{"compound": "Ho₆ErS₈", "space_group": "Fm3̄m", "method": "r2SCAN, with independent particles", "optical constant k of the film at 365 nm": 0.18, "film n at 365 nm": 2.03}
{"compound": "Ba2Ag5Hg", "space_group": "Cmcm", "method": "r2SCAN+rVV10, with independent particles", "optical constant k of the film at 365 nm": 1.71, "film n at 365 nm": 0.95}
{"compound": "AcMgPb", "space_group": "I4/mmm", "method": "r2SCAN, with independent particles", "optical constant k of the film at 365 nm": 3.18, "film n at 365 nm": 2.47}
{"compound": "ScHf₄N₅", "space_group": "R3̄m", "method": "r2SCAN, with independent particles", "optical constant k of the film at 365 nm": 0.52, "film n at 365 nm": 1.25}
{"compound": "Gd2OSe2", "space_group": "Pnma", "method": "r2SCAN with the gap of HSE06, with independent particles", "optical constant k of the film at 365 nm": 0.37, "film n at 365 nm": 3.10}
{"compound": "Hf₃OsCu₂", "space_group": "P3̄m1", "method": "r2SCAN, with independent particles", "optical constant k of the film at 365 nm": 2.11, "film n at 365 nm": 2.61}
{"compound": "La₂Si₃O₉", "space_group": "P6₃/m", "method": "r2SCAN with the gap of HSE06, with independent particles", "optical constant k of the film at 365 nm": 0.00, "film n at 365 nm": 1.73}
{"compound": "famatinite-type Cu₃SbSe₄", "method": "r2SCAN+rVV10, with independent particles", "optical constant k of the film at 365 nm": 1.58, "film n at 365 nm": 2.50}
{"compound": "Ca₂GaIrO₆", "space_group": "P2₁/c", "method": "r2SCAN with the gap of HSE06, with independent particles", "optical constant k of the film at 365 nm": 0.63, "film n at 365 nm": 2.72}
{"compound": "MgCr2Se4", "space_group": "Fd-3m", "method": "r2SCAN with the gap of HSE06, with independent particles", "optical constant k of the film at 365 nm": 1.31, "film n at 365 nm": 3.02}
{"compound": "orthorhombic MnCoSi", "space_group": "Pnma", "method": "r2SCAN, with independent particles", "optical constant k of the film at 365 nm": 2.43, "film n at 365 nm": 2.34}
{"compound": "Sc₆AsS₅", "space_group": "C2/m", "method": "r2SCAN, with independent particles", "optical constant k of the film at 365 nm": 0.99, "film n at 365 nm": 2.44}
{"compound": "IrAu₇", "space_group": "Fm3̄m", "method": "r2SCAN, with independent particles", "optical constant k of the film at 365 nm": 2.40, "film n at 365 nm": 1.57}
{"compound": "HoFe₂Al", "space_group": "P6₃/mmc", "method": "r2SCAN, with independent particles", "optical constant k of the film at 365 nm": 2.45, "film n at 365 nm": 1.94}
{"compound": "Ni₃(PO₄)(P₂O₇)", "space_group": "P2₁/c", "method": "r2SCAN with the gap of HSE06, with independent particles", "optical constant k of the film at 365 nm": 0.30, "film n at 365 nm": 1.78}
{"compound": "Mg₃Zr₅", "space_group": "Pmm2", "method": "r2SCAN, with independent particles", "optical constant k of the film at 365 nm": 2.91, "film n at 365 nm": 2.03}
{"compound": "TaVCo₄", "space_group": "F4̄3m", "method": "r2SCAN, with independent particles", "optical constant k of the film at 365 nm": 3.43, "film n at 365 nm": 2.74}
{"compound": "Co₂FeO₄", "space_group": "Imma", "method": "r2SCAN+U with the gap of HSE06, with independent particles", "optical constant k of the film at 365 nm": 0.20, "film n at 365 nm": 2.93}
{"compound": "BiSc₃Te₂", "space_group": "R3̄m", "method": "r2SCAN+rVV10, with independent particles", "optical constant k of the film at 365 nm": 1.61, "film n at 365 nm": 2.81}
{"compound": "Y₃CBi", "space_group": "Pm3̄m", "method": "r2SCAN, with independent particles", "optical constant k of the film at 365 nm": 1.61, "film n at 365 nm": 3.02}
{"compound": "NdMg4Ga2", "space_group": "P42/mnm", "method": "r2SCAN, with independent particles", "optical constant k of the film at 365 nm": 3.25, "film n at 365 nm": 1.90}
{"compound": "MgNi4Pt", "space_group": "F-43m", "method": "r2SCAN, with independent particles", "optical constant k of the film at 365 nm": 3.15, "film n at 365 nm": 1.77}
{"compound": "NaTlO2", "space_group": "R-3m", "method": "r2SCAN with the gap of HSE06, with independent particles", "optical constant k of the film at 365 nm": 0.40, "film n at 365 nm": 2.44}
{"compound": "V2NH", "space_group": "P-3m1", "method": "r2SCAN, with independent particles", "optical constant k of the film at 365 nm": 2.72, "film n at 365 nm": 2.16}